Simulation summary

Crystal  Case  Functional  Remark  Energy of adsorption before the reaction step (negative if bound) [eV]  Lowest reaction energy found among the sites, separated reactants to product [eV]
hydroxylated α-cristobalite SiO<sub>2</sub>(101) with 4.9 single silanols per nm²  etch step (*NH)(*O)2SiF + H2O(g) → (*O)2SiF(OH) + *NH2 (H2O breaking the Si-N back bond; NH in place of one of the site's O neighbours), 1.63 nm² surface cell  rev-vdW-DF2//r2SCAN+rVV10  not checked against measurements  -0.56  0.04